First-principles data

When NdRuGe (P4/nmm) is calculated with DFT-r2SCAN, the unscreened free-carrier plasma energy ħω_p is 3.18 eV, the lowest unscreened intraband plasma energy over electric-field directions is 3.06 eV, the first (lowest) plasmon energy is 14.88 eV, the percentage of solar radiation absorbed by an opaque slab is 50 %, the visible transmittance T_vis at a film thickness of 10 nm is 24 % and the hyperbolic spectral bandwidth Δ(ħω) is 0.00 eV.